Relaxed structures from a DFT study of these cases:
- N on O's site with added H near the interface of amorphous HfO2 on amorphous In2O3
- N on O's site near the interface of amorphous HfO2 on amorphous In2O3

They can include metastable forms and reference structures, such as a clean host or a free molecule. Learned potentials proposed many of the starting structures, and made any amorphous part.

A periodic cell (HHf40In52NO157, charge +5, net moment 1 μB), relaxed in HSE06:
251
Lattice="11 0 0 0 11 0 0 0 26.2338" pbc="T T T"
O 10.861 9.353 0.037
O 9.505 6.8 0.163
Hf 7.755 7.963 0.249
Hf 5.924 5.146 0.31
O 4.24 6.271 0.321
In 2.299 5.496 0.444
O 5.781 9.328 0.374
In 9.686 0.013 0.634
O 0.988 0.761 0.624
O 7.702 0.858 0.659
O 9.931 3.846 0.658
O 2.511 3.49 0.98
In 4.114 8.136 1.146
O 2.536 9.558 1.174
In 5.85 0.257 1.51
In 0.553 2.709 1.512
O 7.231 6.423 1.519
O 8.489 9.334 1.606
O 3.901 1.239 1.736
In 0.661 8.396 1.738
In 8.095 2.775 1.84
In 9.79 5.486 1.94
O 2.204 6.965 2.036
O 9.775 1.494 2.206
O 5.437 4.484 2.175
In 2.225 0.144 2.541
O 0.605 4.539 2.744
O 6.478 1.895 2.805
In 4.126 3.047 2.83
O 10.441 7.181 2.911
O 4.962 7.593 3.022
O 8.371 4.431 3.221
In 6.388 5.997 3.348
O 0.548 9.95 3.264
O 1.307 1.828 3.38
In 7.718 9.28 3.477
O 5.851 10.249 3.487
In 1.944 6.139 3.876
In 10.372 0.774 4.055
O 3.058 4.399 4.304
O 7.678 7.469 4.426
In 4.399 8.902 4.496
O 3.015 10.535 4.606
In 6.36 1.001 4.691
O 4.514 2.236 4.72
In 1.034 3.484 4.679
O 8.41 10.807 4.729
In 9.784 6.945 4.811
O 2.624 7.705 5.111
O 10.136 2.646 5.166
O 6.25 5.108 5.242
In 8.369 3.799 5.315
O 0.463 5.526 5.318
In 1.25 9.415 5.36
O 0.077 0.135 5.895
In 4.518 4.122 5.871
O 10.425 8.507 5.903
In 3.373 1.07 6.09
O 7.159 2.342 6.069
O 8.825 5.676 6.122
O 5.185 8.161 6.287
In 6.907 6.752 6.44
O 5.351 0.152 6.487
O 1.748 2.421 6.508
In 9.229 10.063 6.576
In 10.828 1.852 7.28
In 10.616 5.263 7.253
In 3.307 7.469 7.294
O 7.794 8.592 7.34
O 1.987 9.207 7.332
O 4.277 2.629 7.41
O 4.266 5.585 7.378
O 9.579 3.508 7.745
In 6.215 1.725 7.821
In 5.907 9.523 7.811
O 9.616 0.394 8.105
O 1.403 4.878 8.197
O 7.357 5.842 8.437
O 10.466 6.977 8.491
In 2.715 3.392 8.577
O 3.33 0.313 8.753
O 6.844 0.053 8.949
In 0.608 8.885 8.862
O 5.201 7.858 8.982
In 8.508 7.521 9.06
N 4.126 10.447 9.131
O 6.446 3.197 9.233
In 5.423 5.561 9.2
O 2.198 7.361 9.163
O 1.2 2.168 9.466
In 8.414 3.9 9.503
O 9.656 9.209 9.776
In 0.814 5.896 9.914
In 8.68 0.154 9.985
H 2.763 7.491 10.013
O 3.985 4.261 10.08
O 4.087 10.166 10.329
O 10.095 4.765 10.387
O 1.241 9.916 10.605
In 2.097 0.727 10.732
O 9.206 2.08 10.657
O 7.64 7.667 10.977
In 5.243 8.197 11.044
In 5.399 2.883 11.126
In 0.107 3.032 11.116
O 5.489 6.12 11.312
O 0.221 7.238 11.436
O 3.234 7.479 11.368
O 3.666 1.74 11.485
O 7.364 4.258 11.452
O 1.549 4.794 11.62
In 9.432 8.413 11.847
O 6.617 1.43 12.017
In 3.553 5.471 11.964
O 8.581 10.393 12.089
In 1.671 8.584 12.151
O 1.019 1.615 12.515
In 8.22 2.729 12.529
In 7.313 6.083 12.47
In 10.866 5.619 12.858
O 5.593 8.959 12.93
O 10.144 3.691 12.98
O 4.54 3.809 12.993
In 6.671 10.684 13.081
In 2.911 2.47 13.296
O 9.156 6.816 13.252
O 10.932 9.044 13.345
O 2.976 9.222 13.581
In 9.897 10.774 13.752
O 3.753 6.166 14.038
O 9.126 1.621 14.064
O 1.554 3.845 14.249
O 7.088 3.385 14.298
O 6.474 6.031 14.391
Hf 0.001 2.64 14.625
O 3.587 1.07 14.667
O 0.609 6.384 14.673
Hf 4.357 8.142 14.665
O 8.731 9.278 14.745
Hf 5.374 4.327 14.826
In 2.128 10.541 14.888
O 6.78 0.372 15.083
O 0.359 0.573 15.079
Hf 10.346 7.982 15.241
Hf 2.315 5.511 15.46
O 6.092 8.438 15.575
Hf 7.855 2.183 15.744
O 9.604 3.574 15.748
O 1.097 8.864 15.712
O 3.545 3.895 15.856
O 3.747 9.767 16.109
O 9.076 6.472 16.204
O 3.261 7.201 16.245
Hf 4.84 0.638 16.267
Hf 7.035 6.851 16.328
O 5.826 2.567 16.376
Hf 7.973 9.992 16.509
O 9.078 0.734 16.599
O 0.85 2.418 16.597
O 5.679 5.344 16.647
O 9.882 9.142 16.978
Hf 9.28 4.744 17.342
O 1.689 5.049 17.337
Hf 2.241 8.556 17.354
Hf 0.011 0.814 17.471
O 6.219 10.755 17.483
Hf 2.497 3.13 17.649
O 7.97 3.209 17.575
O 3.551 1.164 17.666
O 7.479 8.347 17.659
O 1.366 10.391 17.92
Hf 6.163 3.984 18.019
O 0.667 7.449 18.091
O 7.541 5.626 18.227
O 4.31 3.469 18.549
O 10.544 4.459 18.799
Hf 10.031 8.59 18.943
O 8.466 10.243 18.867
O 1.405 1.672 18.972
O 9.979 1.553 19.076
Hf 6.512 9.654 19.133
O 3.108 9.04 19.182
Hf 1.177 5.802 19.326
Hf 2.84 0.135 19.409
O 5.745 7.86 19.445
O 2.056 3.876 19.626
O 3.096 6.252 19.568
O 8.97 7.21 19.869
O 4.907 10.718 19.917
O 6.085 4.396 20.093
Hf 0.153 2.921 20.159
Hf 7.066 6.381 20.185
O 10.5 9.931 20.342
Hf 8.89 0.524 20.476
Hf 4.033 3.64 20.526
Hf 3.951 7.655 20.514
O 0.406 7.441 20.581
O 7.173 1.752 20.663
O 3.599 1.672 20.825
O 7.145 10.201 21.095
O 0.228 4.879 21.212
O 8.361 5.09 21.23
O 1.906 10.7 21.251
O 9.539 2.416 21.412
O 5.4 6.559 21.447
Hf 5.587 0.726 21.542
Hf 7.388 3.47 21.84
Hf 9.833 6.476 21.79
Hf 0.805 9.057 21.788
O 1.028 2.404 22.007
O 3.118 4.647 21.981
O 7.727 7.535 21.998
O 2.7 8.056 22.059
O 5.329 2.819 22.164
O 9.285 0.049 22.432
O 9.972 8.418 22.65
Hf 2.49 1.051 22.797
O 4.247 10.89 22.784
Hf 8.039 9.449 22.913
Hf 1.284 4.37 23.015
O 6.411 4.753 23.239
O 0.669 6.425 23.213
Hf 10.236 1.692 23.308
Hf 6.322 6.796 23.327
O 6.762 0.292 23.553
O 8.238 2.853 23.607
Hf 4.38 4.346 23.611
O 6.135 8.829 23.656
O 0.832 0.486 23.838
O 2.935 2.776 23.81
O 9.243 6.091 23.798
O 4.404 6.43 23.779
O 1.078 8.918 23.909
Hf 2.549 7.265 24.006
O 10.823 3.527 24.112
O 2.473 5.155 24.522
Hf 4.984 10.234 24.595
Hf 10.454 7.634 24.697
O 8.616 8.81 24.823
O 3.136 0.412 24.902
O 9.33 1.047 25.04
Hf 7.355 1.624 25.033
In 9.117 4.433 25.013
O 3.423 8.874 25.024
O 6.763 6.568 25.317
O 4.846 3.772 25.485
Hf 1.653 10.192 25.459
O 5.456 0.983 25.678
O 1.232 7.11 25.759
In 3.55 2.162 25.925
O 7.415 3.591 26.134

A periodic cell (Hf40In52NO157, charge +5), relaxed in r2SCAN:
250
Lattice="11 0 0 0 11 0 0 0 26.2338" pbc="T T T"
O 10.86 9.358 0.022
O 9.536 6.815 0.17
Hf 7.751 7.969 0.243
Hf 5.928 5.127 0.311
O 4.251 6.253 0.319
O 5.814 9.304 0.379
In 2.296 5.495 0.456
In 9.691 0.01 0.642
O 0.992 0.766 0.622
O 7.703 0.849 0.666
O 9.907 3.844 0.678
O 2.528 3.486 1.013
In 4.121 8.125 1.141
O 2.54 9.557 1.167
In 5.844 0.251 1.511
In 0.547 2.712 1.525
O 7.308 6.377 1.519
O 8.51 9.309 1.623
O 3.898 1.228 1.728
In 0.664 8.374 1.713
In 8.089 2.781 1.859
In 9.754 5.507 1.95
O 2.246 6.976 2.052
O 9.772 1.495 2.218
O 5.442 4.462 2.175
In 2.219 0.139 2.538
O 0.605 4.547 2.743
O 6.464 1.896 2.817
In 4.092 3.042 2.841
O 10.514 7.155 2.968
O 5.026 7.58 3.008
O 8.372 4.435 3.27
O 0.524 9.946 3.257
O 1.31 1.823 3.393
In 6.439 5.946 3.353
In 7.672 9.25 3.474
O 5.813 10.241 3.485
In 1.879 6.126 3.878
In 10.345 0.753 4.067
O 3.049 4.395 4.328
O 7.665 7.448 4.444
In 4.373 8.859 4.484
O 3.013 10.514 4.568
In 6.331 0.987 4.701
O 4.461 2.183 4.731
In 1.044 3.46 4.713
O 8.375 10.787 4.725
In 9.757 6.928 4.849
O 2.598 7.679 5.125
O 10.133 2.623 5.161
O 6.272 5.047 5.236
O 0.43 5.486 5.344
In 1.237 9.413 5.345
In 8.384 3.792 5.406
O 0.033 0.116 5.925
In 4.535 4.064 5.887
O 10.429 8.494 5.936
In 3.351 0.977 6.149
O 7.098 2.35 6.079
O 8.799 5.696 6.181
O 5.159 8.16 6.29
O 5.352 0.117 6.504
O 1.745 2.365 6.528
In 6.825 6.698 6.483
In 9.193 10.04 6.593
In 10.802 1.838 7.3
In 10.628 5.264 7.316
O 4.434 5.61 7.333
In 3.307 7.461 7.33
O 7.762 8.566 7.324
O 2.075 9.427 7.273
O 4.279 2.579 7.429
O 9.527 3.511 7.678
In 5.886 9.497 7.846
In 6.231 1.688 7.855
O 9.342 0.54 8.004
O 1.478 4.85 8.15
O 7.38 5.81 8.47
O 10.481 6.992 8.475
In 2.708 3.312 8.601
O 3.351 0.344 8.796
In 0.69 8.88 8.798
O 6.75 0.022 9.042
O 2.194 7.436 9.05
In 8.536 7.518 9.043
O 5.245 7.826 9.004
In 5.438 5.548 9.241
N 4.101 10.42 9.17
O 6.454 3.184 9.251
O 1.134 2.109 9.42
In 8.424 3.945 9.495
O 9.673 9.27 9.661
In 0.997 5.961 9.884
In 8.65 0.176 9.97
O 3.983 4.236 10.079
O 10.192 4.79 10.256
O 4.016 10.123 10.379
O 9.2 2.106 10.635
O 1.165 9.918 10.613
In 2.048 0.705 10.75
O 7.707 7.669 10.971
In 5.389 2.844 11.125
In 0.103 3.062 11.088
In 5.132 8.175 11.066
O 5.52 6.107 11.34
O 7.421 4.316 11.437
O 0.235 7.236 11.403
O 3.618 1.745 11.469
O 1.571 4.755 11.605
O 3.244 7.398 11.555
In 9.497 8.447 11.784
O 6.627 1.408 12.013
In 3.578 5.427 11.999
O 8.619 10.415 12.042
In 1.713 8.578 12.123
O 0.963 1.603 12.527
In 8.21 2.755 12.516
In 7.355 6.141 12.489
In 10.899 5.639 12.828
O 10.14 3.723 12.954
O 4.556 3.77 12.993
O 5.646 8.902 12.964
In 6.726 10.645 13.091
In 2.886 2.473 13.3
O 9.216 6.89 13.292
O 10.973 9.078 13.317
O 3.015 9.229 13.598
In 9.953 10.83 13.68
O 9.114 1.649 14.054
O 3.875 6.088 14.133
O 1.543 3.867 14.245
O 7.063 3.435 14.275
O 6.552 6.081 14.437
Hf 10.984 2.669 14.626
O 0.646 6.416 14.641
O 3.566 1.083 14.673
Hf 4.391 8.157 14.694
O 8.711 9.349 14.685
Hf 5.35 4.395 14.828
In 2.122 10.532 14.905
O 6.759 0.409 15.078
O 0.351 0.594 15.093
Hf 10.338 8.007 15.167
Hf 2.317 5.525 15.481
Hf 7.832 2.236 15.725
O 9.591 3.636 15.716
O 6.119 8.479 15.675
O 1.099 8.836 15.689
O 3.528 3.889 15.87
O 3.769 9.776 16.108
O 9.122 6.528 16.222
Hf 4.83 0.655 16.256
O 3.251 7.221 16.257
O 5.821 2.596 16.384
Hf 7.064 6.867 16.357
Hf 7.966 10.048 16.467
O 9.04 0.797 16.585
O 0.81 2.441 16.61
O 5.661 5.386 16.665
O 9.937 9.321 16.902
Hf 9.3 4.769 17.342
O 1.664 5.071 17.342
Hf 10.987 0.791 17.44
Hf 2.188 8.541 17.367
O 6.192 10.73 17.469
O 7.978 3.242 17.568
O 3.571 1.2 17.678
Hf 2.479 3.136 17.651
O 7.68 8.365 17.699
O 1.438 10.436 17.829
Hf 6.157 4.004 18.013
O 0.592 7.481 18.118
O 7.551 5.65 18.22
O 4.296 3.513 18.544
O 10.536 4.458 18.818
Hf 9.859 8.607 18.815
O 8.427 10.328 18.84
O 1.396 1.664 18.972
O 9.974 1.551 19.07
Hf 6.501 9.665 19.126
O 3.071 9.039 19.191
Hf 2.832 0.139 19.383
Hf 1.154 5.814 19.354
O 5.757 7.844 19.372
O 2.043 3.878 19.637
O 3.088 6.253 19.559
O 8.995 7.167 19.88
O 4.895 10.706 19.912
O 6.089 4.399 20.097
Hf 0.149 2.912 20.157
Hf 7.074 6.376 20.183
O 10.469 9.861 20.255
Hf 8.884 0.536 20.464
Hf 4.025 3.644 20.523
Hf 3.954 7.662 20.493
O 7.163 1.746 20.642
O 0.467 7.362 20.657
O 3.597 1.674 20.818
O 7.139 10.188 21.09
O 0.216 4.849 21.241
O 8.361 5.079 21.236
O 1.876 10.707 21.23
O 9.519 2.425 21.413
O 5.409 6.586 21.44
Hf 5.577 0.726 21.536
Hf 0.791 9.042 21.737
Hf 7.398 3.456 21.835
Hf 9.844 6.46 21.79
O 1.017 2.386 22.011
O 3.117 4.654 21.987
O 7.732 7.54 21.986
O 2.724 8.054 22.059
O 5.33 2.811 22.172
O 9.313 0.033 22.41
O 9.979 8.416 22.64
Hf 2.477 1.033 22.79
O 4.239 10.865 22.771
Hf 8.049 9.442 22.897
Hf 1.287 4.353 23.033
O 6.422 4.746 23.241
Hf 10.234 1.687 23.306
O 0.659 6.395 23.263
Hf 6.342 6.787 23.326
O 6.764 0.297 23.535
O 8.241 2.848 23.611
Hf 4.391 4.336 23.609
O 6.146 8.82 23.661
O 2.928 2.766 23.806
O 9.209 6.106 23.801
O 4.419 6.422 23.778
O 0.828 0.484 23.854
O 1.091 8.912 23.888
Hf 2.564 7.259 23.993
O 10.825 3.516 24.137
O 2.484 5.149 24.541
Hf 4.989 10.226 24.579
Hf 10.463 7.636 24.692
O 8.618 8.811 24.824
O 3.139 0.396 24.891
O 9.326 1.03 25.034
Hf 7.355 1.616 25.032
In 9.107 4.437 25.016
O 3.442 8.855 25.029
O 6.761 6.565 25.329
Hf 1.657 10.174 25.442
O 4.849 3.756 25.484
O 5.456 0.966 25.676
O 1.247 7.14 25.785
In 3.538 2.15 25.924
O 7.406 3.574 26.134

A periodic cell (Hf40In52NO157, charge +4, net moment 1 μB), relaxed in r2SCAN:
250
Lattice="11 0 0 0 11 0 0 0 26.2338" pbc="T T T"
O 10.832 9.333 0.009
O 9.48 6.757 0.119
Hf 7.726 7.962 0.233
Hf 5.897 5.143 0.306
O 4.202 6.244 0.317
O 5.781 9.286 0.365
In 2.244 5.477 0.472
In 9.679 0.017 0.634
O 0.948 0.736 0.616
O 7.681 0.877 0.665
O 9.902 3.828 0.665
O 2.491 3.461 0.96
In 4.092 8.109 1.169
O 2.517 9.551 1.157
In 5.844 0.217 1.508
In 0.54 2.701 1.514
O 7.214 6.432 1.509
O 8.475 9.345 1.571
O 3.895 1.207 1.717
In 0.636 8.388 1.733
In 8.062 2.784 1.854
In 9.783 5.485 1.942
O 2.197 6.98 2.064
O 9.749 1.5 2.218
O 5.452 4.465 2.168
In 2.223 0.129 2.548
O 0.638 4.577 2.708
O 6.419 1.899 2.82
In 4.209 2.975 2.867
O 10.311 7.248 2.872
O 4.928 7.518 3.048
O 8.36 4.442 3.24
O 0.522 9.947 3.269
O 1.294 1.819 3.379
In 6.428 5.955 3.364
In 7.75 9.241 3.468
O 5.86 10.205 3.473
In 2.039 6.125 3.914
In 10.354 0.773 4.068
O 3.11 4.355 4.319
O 7.669 7.445 4.446
In 4.415 8.87 4.517
O 3.031 10.509 4.558
In 6.354 0.95 4.715
In 1.074 3.47 4.692
O 8.398 10.797 4.722
O 4.483 2.137 4.771
In 9.806 6.934 4.817
O 10.151 2.654 5.156
O 2.634 7.691 5.179
O 6.298 5.036 5.252
O 0.489 5.518 5.304
In 8.381 3.796 5.384
In 1.261 9.423 5.358
O 0.049 0.131 5.926
In 4.574 4.027 5.911
O 10.454 8.495 5.933
O 7.118 2.338 6.08
O 8.845 5.696 6.149
In 3.353 0.941 6.19
O 5.196 8.129 6.309
O 5.375 0.085 6.517
O 1.765 2.386 6.529
In 6.887 6.71 6.47
In 9.218 10.049 6.595
In 10.818 1.857 7.295
In 10.659 5.282 7.278
O 7.796 8.573 7.336
O 2.107 9.479 7.285
O 4.385 5.553 7.369
In 3.34 7.453 7.362
O 4.302 2.543 7.457
O 9.562 3.534 7.7
In 6.261 1.677 7.866
In 5.912 9.484 7.862
O 9.363 0.553 8.009
O 1.476 4.865 8.164
O 7.406 5.811 8.464
O 10.499 6.994 8.473
In 2.728 3.338 8.582
O 3.39 0.339 8.85
In 0.707 8.91 8.792
In 8.559 7.518 9.05
O 5.245 7.809 9.004
O 6.769 0.016 9.066
O 2.197 7.461 9.065
In 5.462 5.524 9.234
N 4.136 10.412 9.217
O 6.473 3.191 9.258
O 1.165 2.131 9.439
In 8.448 3.959 9.498
O 9.692 9.273 9.676
In 0.989 5.977 9.883
In 8.674 0.182 9.972
O 3.995 4.224 10.095
O 10.19 4.817 10.319
O 4.051 10.108 10.425
O 9.22 2.112 10.646
O 1.175 9.938 10.624
In 2.066 0.722 10.759
O 7.711 7.677 10.976
In 5.395 2.838 11.126
In 0.12 3.072 11.096
In 5.158 8.165 11.068
O 5.534 6.098 11.338
O 7.436 4.32 11.445
O 0.248 7.251 11.413
O 3.643 1.723 11.512
O 1.581 4.766 11.612
O 3.268 7.406 11.583
In 9.507 8.455 11.785
O 6.636 1.415 12.027
In 3.588 5.426 11.99
O 8.624 10.419 12.05
In 1.729 8.589 12.116
In 8.222 2.759 12.518
In 7.366 6.143 12.49
O 0.968 1.614 12.553
In 10.898 5.643 12.816
O 10.146 3.726 12.971
O 4.563 3.774 13.001
O 5.654 8.897 12.977
In 6.727 10.645 13.09
In 2.894 2.48 13.316
O 9.223 6.9 13.298
O 10.982 9.085 13.324
O 3.018 9.236 13.606
In 9.953 10.831 13.685
O 9.114 1.649 14.06
O 3.883 6.087 14.139
O 7.069 3.443 14.283
O 1.547 3.869 14.256
O 6.558 6.087 14.441
Hf 10.99 2.668 14.625
O 0.645 6.415 14.64
O 3.559 1.085 14.69
Hf 4.394 8.157 14.688
O 8.709 9.348 14.691
Hf 5.352 4.402 14.827
In 2.118 10.533 14.91
O 6.756 0.409 15.083
O 0.346 0.59 15.106
Hf 10.339 8.005 15.163
Hf 2.318 5.527 15.478
Hf 7.83 2.236 15.726
O 9.593 3.632 15.722
O 6.114 8.481 15.686
O 1.098 8.833 15.692
O 3.531 3.891 15.873
O 3.766 9.776 16.116
O 9.121 6.53 16.222
Hf 4.827 0.653 16.261
O 3.25 7.221 16.258
O 5.819 2.595 16.387
Hf 7.062 6.869 16.359
Hf 7.964 10.049 16.47
O 9.035 0.799 16.589
O 0.811 2.438 16.612
O 5.656 5.391 16.667
O 9.939 9.331 16.904
Hf 9.296 4.77 17.337
O 1.66 5.07 17.337
Hf 10.984 0.787 17.438
Hf 2.189 8.539 17.366
O 6.189 10.731 17.473
Hf 2.476 3.136 17.648
O 7.974 3.244 17.569
O 3.57 1.2 17.684
O 7.684 8.365 17.7
O 1.437 10.436 17.826
Hf 6.152 4.005 18.011
O 0.586 7.479 18.111
O 7.546 5.651 18.216
O 4.292 3.512 18.543
O 10.531 4.456 18.811
Hf 9.856 8.608 18.813
O 8.42 10.329 18.838
O 1.39 1.661 18.972
O 9.968 1.552 19.066
Hf 6.494 9.664 19.128
O 3.062 9.041 19.192
Hf 1.147 5.813 19.348
Hf 2.826 0.139 19.385
O 5.745 7.845 19.362
O 3.077 6.262 19.544
O 2.038 3.877 19.629
O 8.987 7.167 19.871
O 4.888 10.7 19.917
O 6.081 4.4 20.093
Hf 0.143 2.911 20.153
Hf 7.064 6.378 20.177
O 10.464 9.864 20.249
Hf 8.874 0.54 20.458
Hf 4.02 3.637 20.522
Hf 3.942 7.663 20.491
O 7.151 1.746 20.633
O 0.459 7.364 20.645
O 3.586 1.671 20.815
O 7.132 10.192 21.083
O 0.21 4.85 21.229
O 8.354 5.077 21.218
O 1.865 10.705 21.229
O 9.506 2.43 21.407
O 5.394 6.586 21.427
Hf 5.571 0.724 21.545
Hf 0.782 9.038 21.736
Hf 7.389 3.458 21.827
Hf 9.834 6.457 21.778
O 1.002 2.385 22.005
O 3.107 4.654 21.973
O 7.714 7.545 21.968
O 2.71 8.048 22.056
O 5.321 2.807 22.166
O 9.301 0.035 22.401
O 9.965 8.415 22.625
Hf 2.458 1.029 22.794
O 4.221 10.865 22.768
Hf 8.038 9.445 22.889
Hf 1.275 4.352 23.028
O 6.404 4.752 23.215
Hf 10.212 1.694 23.305
O 0.641 6.392 23.251
Hf 6.328 6.79 23.313
O 6.748 0.307 23.518
O 8.224 2.856 23.605
Hf 4.375 4.339 23.603
O 6.126 8.827 23.641
O 2.918 2.764 23.789
O 9.185 6.105 23.767
O 4.404 6.424 23.768
O 0.803 0.487 23.851
O 1.073 8.908 23.882
Hf 2.545 7.251 23.999
O 10.803 3.525 24.124
O 2.47 5.145 24.528
Hf 4.963 10.213 24.579
Hf 10.44 7.631 24.683
O 8.596 8.803 24.802
O 3.113 0.394 24.888
O 9.295 1.024 25.021
Hf 7.33 1.629 25.026
In 9.093 4.465 25.024
O 3.418 8.854 25.017
O 6.736 6.562 25.306
Hf 1.632 10.167 25.446
O 4.847 3.751 25.468
O 5.441 0.952 25.664
O 1.22 7.121 25.775
In 3.534 2.146 25.917
O 7.391 3.593 26.125

A periodic cell (HHf40In52NO157, charge +6), relaxed in r2SCAN:
251
Lattice="11 0 0 0 11 0 0 0 26.2338" pbc="T T T"
O 10.832 9.351 0.028
O 9.525 6.844 0.213
Hf 5.905 5.127 0.32
O 4.229 6.249 0.328
Hf 7.732 7.973 0.252
In 2.275 5.482 0.441
O 5.777 9.292 0.399
In 9.653 0.009 0.642
O 0.949 0.75 0.642
O 7.649 0.855 0.683
O 9.94 3.887 0.68
O 2.468 3.48 1.002
In 4.079 8.117 1.156
O 2.483 9.532 1.189
In 5.795 0.224 1.52
O 7.246 6.409 1.527
In 0.514 2.702 1.556
O 8.481 9.319 1.635
O 3.853 1.222 1.724
In 0.61 8.349 1.722
In 8.003 2.772 1.886
In 9.736 5.501 1.986
O 2.191 6.942 2.063
O 9.706 1.513 2.199
O 5.43 4.428 2.175
In 2.178 0.129 2.549
O 0.576 4.507 2.832
O 6.369 1.876 2.862
In 4.121 2.982 2.903
O 10.504 7.131 3.027
O 4.919 7.516 3.042
O 8.326 4.437 3.249
In 6.392 5.957 3.349
O 0.422 9.952 3.272
O 1.214 1.766 3.437
In 7.633 9.218 3.484
O 5.749 10.169 3.494
In 1.857 6.032 3.871
In 10.212 0.728 4.043
O 3.099 4.328 4.395
O 7.666 7.43 4.467
In 4.296 8.781 4.525
O 2.972 10.422 4.503
In 6.236 0.891 4.73
O 8.257 10.776 4.75
O 4.311 1.956 4.782
In 1.034 3.418 4.756
In 9.79 6.929 4.931
O 10.018 2.626 5.083
O 6.279 5.055 5.207
O 2.46 7.611 5.2
In 1.159 9.467 5.299
In 8.327 3.853 5.39
O 0.435 5.441 5.45
In 4.753 3.771 5.915
O 10.766 0.118 5.981
O 6.798 2.537 5.989
O 10.425 8.524 6.02
In 3.178 0.817 6.33
O 8.806 5.731 6.258
O 5.005 7.959 6.329
In 6.806 6.641 6.505
O 1.585 2.402 6.612
O 5.462 0.013 6.66
In 9.038 10.014 6.699
In 10.538 1.86 7.117
In 3.157 6.848 7.119
O 2.039 10.118 7.109
O 4.606 5.355 7.384
O 7.608 8.521 7.359
O 4.24 2.381 7.499
In 10.674 5.258 7.479
O 9.433 3.547 7.574
O 8.62 0.863 7.773
In 6.438 1.577 7.838
In 5.662 9.306 7.877
O 1.771 5.138 8.066
In 2.724 3.359 8.541
O 7.443 5.78 8.539
O 10.601 7.115 8.499
In 0.766 9.128 8.538
O 2.274 7.737 8.729
O 9.713 9.616 8.89
O 3.384 0.285 8.983
In 8.628 7.559 8.993
O 5.375 7.726 9.17
O 6.516 3 9.324
In 5.525 5.537 9.348
N 4.068 10.327 9.34
O 6.688 10.864 9.399
O 1.226 2.189 9.493
In 8.442 3.976 9.451
O 10.395 4.782 9.819
In 8.796 0.26 9.864
In 1.205 6.222 9.861
O 4.046 4.209 10.123
H 6.281 0.129 10.245
O 9.279 2.157 10.581
O 1.069 9.924 10.566
O 3.967 10.023 10.558
In 1.978 0.723 10.8
O 7.925 7.653 10.944
In 0.151 3.195 11.015
In 5.34 2.728 11.135
In 5.066 8.143 11.164
O 3.104 7.261 11.285
O 7.569 4.386 11.393
O 0.224 7.247 11.422
O 1.577 4.832 11.545
O 5.562 6.123 11.474
O 3.575 1.684 11.584
O 6.685 1.277 11.942
In 9.545 8.413 11.949
O 8.834 10.419 11.873
In 3.606 5.382 12.032
In 1.758 8.597 12.06
In 8.219 2.748 12.455
In 7.424 6.142 12.529
O 0.848 1.526 12.565
O 10.167 3.769 12.86
In 0.013 5.653 12.904
O 4.592 3.732 12.999
O 5.752 8.878 12.982
In 6.994 10.54 13.165
O 0.087 9.111 13.335
In 2.907 2.477 13.396
O 9.28 6.886 13.394
In 10.225 10.988 13.443
O 3.084 9.15 13.54
O 9.144 1.655 13.996
O 3.908 6.116 14.112
O 7.083 3.417 14.206
O 1.537 3.91 14.184
O 6.607 6.071 14.47
O 8.752 9.511 14.538
Hf 10.99 2.693 14.612
O 3.567 1.045 14.686
O 0.692 6.448 14.7
Hf 4.465 8.178 14.743
Hf 5.398 4.389 14.832
In 2.167 10.477 14.88
O 6.786 0.437 15.071
O 0.419 0.617 15.099
Hf 10.362 8.063 15.166
Hf 2.372 5.555 15.506
Hf 7.863 2.244 15.689
O 9.589 3.674 15.656
O 6.234 8.509 15.654
O 1.147 8.837 15.702
O 3.536 3.878 15.812
O 3.841 9.769 16.07
O 9.148 6.552 16.232
Hf 4.861 0.675 16.256
O 5.846 2.628 16.34
O 3.308 7.235 16.278
Hf 7.106 6.867 16.397
Hf 7.988 10.071 16.421
O 9.072 0.822 16.565
O 0.807 2.502 16.585
O 5.676 5.388 16.672
O 9.919 9.291 16.832
Hf 9.326 4.776 17.327
O 1.717 5.091 17.348
Hf 0.021 0.826 17.419
Hf 2.193 8.528 17.407
O 6.225 10.745 17.448
O 8.002 3.251 17.532
O 3.589 1.205 17.666
Hf 2.491 3.146 17.662
O 7.706 8.384 17.705
O 1.436 10.432 17.828
Hf 6.186 4.01 18.019
O 0.591 7.494 18.126
O 7.583 5.651 18.224
O 4.314 3.524 18.529
O 10.561 4.463 18.797
Hf 9.836 8.619 18.8
O 8.451 10.351 18.811
O 1.418 1.691 18.933
O 10.002 1.554 19.064
Hf 6.521 9.68 19.116
O 3.098 9.065 19.186
Hf 2.849 0.152 19.39
Hf 1.161 5.825 19.378
O 5.775 7.859 19.369
O 3.083 6.304 19.541
O 2.061 3.891 19.637
O 8.999 7.191 19.886
O 4.914 10.719 19.903
O 6.101 4.409 20.092
Hf 0.158 2.919 20.159
Hf 7.08 6.389 20.202
O 10.458 9.853 20.251
Hf 8.896 0.543 20.458
Hf 4.042 3.643 20.521
Hf 3.967 7.684 20.503
O 7.168 1.751 20.636
O 0.475 7.362 20.673
O 3.601 1.678 20.807
O 7.158 10.19 21.074
O 0.221 4.851 21.23
O 8.373 5.083 21.236
O 1.868 10.717 21.216
O 9.521 2.43 21.41
O 5.409 6.597 21.437
Hf 5.587 0.73 21.545
Hf 0.782 9.05 21.741
Hf 7.406 3.46 21.837
Hf 9.848 6.465 21.807
O 1.017 2.386 22.001
O 3.125 4.655 21.974
O 7.731 7.535 21.996
O 2.724 8.071 22.06
O 5.334 2.812 22.164
O 9.31 0.036 22.406
O 9.972 8.42 22.646
Hf 2.463 1.033 22.797
O 4.226 10.872 22.768
Hf 8.046 9.448 22.899
Hf 1.288 4.35 23.03
O 6.414 4.755 23.226
Hf 10.217 1.688 23.314
O 0.653 6.393 23.258
Hf 6.334 6.794 23.34
O 6.75 0.312 23.521
O 8.23 2.855 23.619
Hf 4.388 4.34 23.606
O 6.134 8.831 23.657
O 2.921 2.769 23.797
O 9.211 6.107 23.822
O 4.412 6.428 23.777
O 0.808 0.487 23.854
O 1.078 8.915 23.894
Hf 2.552 7.264 23.993
O 10.821 3.516 24.126
O 2.482 5.151 24.529
Hf 4.961 10.226 24.577
Hf 10.449 7.64 24.707
O 8.598 8.813 24.825
O 3.109 0.399 24.897
O 9.291 1.026 25.039
Hf 7.324 1.623 25.039
In 9.113 4.433 25.032
O 3.422 8.859 25.042
O 6.758 6.555 25.331
O 4.844 3.75 25.48
Hf 1.632 10.173 25.458
O 5.429 0.956 25.672
O 1.234 7.135 25.781
In 3.512 2.158 25.931
O 7.405 3.577 26.154
